DFT results

[DD-PBE0 on HSE06 geometries] ferroelectric orthorhombic hafnium(IV) oxide, fluorine atom occupying an oxygen lattice site next to a zirconium atom occupying a hafnium lattice site (F(O)–Zr(Hf)), charge 0, spin 1/2, on the O site with 3 Hf at a mean 2.10 Å, about C1 symmetry, nucleus: O with 2 Hf at 2.01 to 2.09 Å and 1 Zr at 2.20 Å, 2.2 Å from the atom with the most spin (remark: the electron may be partly the host's own): isotropic ¹⁷O hyperfine constant A_iso = -4.14 MHz, A_dip(¹⁷O) (A∥ = A_iso + 2A_dip) = -4.52 MHz, ¹⁷O CQ = 1.85 MHz, Voronoi spin population of the atom = 0.059 electrons
[r2SCAN on HSE06 geometries] monoclinic zirconium(IV) oxide, nitrogen atom occupying an oxygen lattice site next to an interstitial fluorine atom (N(O)–F(i)), charge -1, spin 1/2, on the O site with 3 Zr at a mean 2.09 Å, about C1 symmetry, nucleus: O with 3 Zr at 2.05 to 2.11 Å, 2.45 Å from the atom with the most spin (remark: this charge is never the stable one; in a test radical the isotropic part was over 25% off the all-electron value): isotropic ¹⁷O hyperfine constant A_iso = -33.9 MHz, A_dip(¹⁷O) (A∥ = A_iso + 2A_dip) = -12.7 MHz
[r2SCAN on HSE06 geometries] corundum (aluminum(III) oxide), calcium atom occupying an aluminum lattice site next to an interstitial copper atom (Ca(Al)–Cu(i)), charge -1, spin 1/2, about C3 symmetry, nucleus: O with 3 Al at 1.79 to 1.88 Å and 1 Cu at 2.10 Å, 2.46 Å from the atom with the most spin, mean of 3 alike (remark: this charge is never the stable one; in a test radical the isotropic part was over 25% off the all-electron value): isotropic ¹⁷O hyperfine constant A_iso = -167 MHz, A_dip(¹⁷O) (A∥ = A_iso + 2A_dip) = -14.1 MHz